Crystal, Space group, System, Theory, Remark, Result
HfZrO4, P-4m2, -, GW (G0W0 from PBE), -, calculated electronic band gap 5.82 eV
SnSi4C5, P3m1, -3.6% biaxial strain in the (0001) plane, DFT (PBE), without LO-TO splitting, highest phonon wavenumber at q = 0 (without LO–TO splitting) 943 cm^-1
GeSi5N8, R-3m, -2% biaxial strain in the (0001) plane, DFT (PBEsol), -, volume 8.3 Å³/atom
intermetallic LaHg₂, P6/mmm, (0001) in-plane biaxial strain of -3%, DFT (PBE), -, lowest Γ-point phonon frequency excluding acoustic modes (imaginary reported as negative) 39.49 cm^-1
CdMnTe₂ (cadmium manganese telluride), P4/mmm, -, DFT (PBE), not the ground state, net spin moment 1.20 Bohr magnetons per atom
intermetallic MoRu₂Ir₂Al₄, P3m1, uniaxial [0001] strain of -1.5%, DFT (r2SCAN), -, calculated electronic band gap 0.00 eV
Ga₃N₅Sb₂, R3m, -, PET-OMat-S (machine-learned potential), -, volume 14.9 Å³/atom
MgLu₂S₄ (magnesium lutetium sulfide), Fd3̄m, initial structure: Fd-3m, DFT (PBEsol), -, formation energy from the elements -1.93 eV atom⁻¹